Calculated properties

Q: What does RPBE-D3//r2SCAN+rVV10 give for (2,4-dimethylpentadienyl)(ethylcyclopentadienyl)ruthenium adsorbed on amorphous SiO2 with 4.1 F per nm² (coverage 0.69 per nm², intact) (remark: not checked against measurements; one small patch, and a learned potential made the glass; the surface is metastable, as it has a lower form)?
A: The adsorption energy E_ads (negative = exothermic) is -0.70 eV.

Q: What does RPA@PBEsol//r2SCAN+rVV10 give for H2O on clean α-Al2O3(0001) (coverage 0.73 per nm², intact)?
A: The adsorption energy E_ads (negative = exothermic) is -1.28 eV.

Task: estimate the rev-vdW-DF2//r2SCAN+rVV10 result for C2H6 on OH/H-terminated Si(100)-(2×1), one of each per dimer, with the OH groups all on one side of the dimer row (coverage 0.85 per nm², intact) (remark: not checked against measurements).
Answer: adsorption energy E_ads (negative = exothermic) -0.19 eV